- Zr5Si3 on an In2AsP(001) substrate: r2SCAN with HSE06 band edges (remark: this method failed a lab check: a barrier's change between two contacts on one III–V crystal; this method failed a lab check: a barrier's change between two nitrides or other such compounds on Si or Ge) n-type Schottky barrier -0.0168 eV, p-type Schottky barrier 0.768 eV
- cubic BaF2(111)/hexagonal PbI2(0001) [4H polytype] stack: r2SCAN+rVV10 ideal work of separation 0.274 J/m^2, minimum distance across the interface d_min 3.59 Å, interface dipole barrier -0.169 eV
- film of cubic CeO2(111) on trigonal Pr2O3(0001): r2SCAN+rVV10 with HSE06 band edges (remark: 4f levels left out) band offset VBM(CeO2) − VBM(Pr2O3) 0.258 eV, band offset CBM(CeO2) − CBM(Pr2O3) -1.46 eV
- TeO3 (#136): an estimate of the branch point (r2SCAN+rVV10) E_CNL − EV 2.50 eV
- AlZr on amorphous SiO2: r2SCAN with HSE06 band edges (remark: a learned potential made the glass; doubtful) p-type Schottky barrier 5.44 eV
- Lu3InO (#221): r²SCAN density ρ 10.92 g/cc, signed distance to the hull of all other phases (positive above) 92 meV atom⁻¹, cohesive energy (E_coh) 5.09 eV per atom, DOS at EF 0.64 per eV per atom
- TaRe2Al (#225): r²SCAN V/N 15.2 Å³/atom
- Mn2Fe3Be (#194): r²SCAN shear modulus of elasticity 70 GPa, Young's modulus E 173 GPa
- interface of Cd0.4375Zn0.5625Se with MgS on Zn0.75Cd0.25Se(001): HSE06 + spin-orbit coupling band offset CBM(MgS) − CBM(Zn0.5625Cd0.4375Se) 1.07 eV, band offset VBM(Zn0.5625Cd0.4375Se) − VBM(MgS) 1.54 eV, calculated bandgap of Cd0.4375Zn0.5625Se 1.79 eV, calculated bandgap of MgS 4.40 eV
- C2/m Ga2O3(100) on F-43m InP(110), fit 2: r2SCAN+rVV10 with HSE06 band edges band offset VBM(Ga2O3) − VBM(InP) -2.39 eV, band offset CBM(Ga2O3) − CBM(InP) 0.391 eV
- tetragonal GeO2(100)/orthorhombic CsO(010) stack: r2SCAN+rVV10 ideal work of separation 0.621 J/m^2, minimum distance across the interface d_min 2.98 Å, interface dipole barrier 3.12 eV
- W2O5 (C2/c): r²SCAN density ρ 9.10 g/cc, signed distance to the hull of all other phases (positive above) 71 meV atom⁻¹, cohesive energy (E_coh) 6.48 eV per atom, DOS at EF 0.38 per eV per atom